{"formula": "SnSbTe", "sg": "P-3m1, no. 164", "xc": "HSE06 with spin-orbit coupling", "band gap by HSE06 with spin-orbit coupling [eV]": 0.03, "inversion energy by HSE06 (negative if inverted) [eV]": -0.79}
{"formula": "Cd2Hg2RbAs3", "sg": "Pmmm, no. 47", "xc": "HSE06 with spin-orbit coupling", "band gap by HSE06 with spin-orbit coupling [eV]": 0.06, "inversion energy by HSE06 (negative if inverted) [eV]": -0.15}
{"formula": "TaSiAs", "sg": "P4/nmm, no. 129", "xc": "HSE06 with spin-orbit coupling", "band gap by HSE06 with spin-orbit coupling [eV]": 0.00}
{"formula": "Hg2SrAs2", "sg": "P-3m1, no. 164", "xc": "HSE06 with spin-orbit coupling", "band gap by HSE06 with spin-orbit coupling [eV]": 0.00}
{"formula": "Ga6CdGeAs8", "sg": "F-43m, no. 216", "xc": "HSE06 with spin-orbit coupling", "band gap by HSE06 with spin-orbit coupling [eV]": 0.00, "inversion energy by HSE06 (negative if inverted) [eV]": -0.32}
{"formula": "ordered In0.75Al0.25Bi", "sg": "P-43m, no. 215", "xc": "HSE06 with spin-orbit coupling", "band gap by HSE06 with spin-orbit coupling [eV]": 0.00, "inversion energy by HSE06 (negative if inverted) [eV]": -1.66}
{"formula": "Ga2Ge2Te", "sg": "I41/amd, no. 141", "xc": "HSE06 with spin-orbit coupling", "band gap by HSE06 with spin-orbit coupling [eV]": 0.17, "inversion energy by HSE06 (negative if inverted) [eV]": 0.17}